| compound | symmetry | case | method | result |
|---|---|---|---|---|
| orthorhombic LaOH | Fddd | at a pressure of 12 GPa | DFT-PBE | hole mass (harmonic mean over directions) 1.145 m_e |
| trigonal Co₁₁Pd₃ | P3m1 | biaxial ε∥ = +2.4%, (0001) plane | DFT-PBEsol | density of states within about 0.4 eV of the Fermi level 0.959 states/eV per atom; spin polarisation near the Fermi level -64.61 %; largest spin moment on one atom 1.885 μB; mean in-plane stress, positive in tension 9.538 GPa |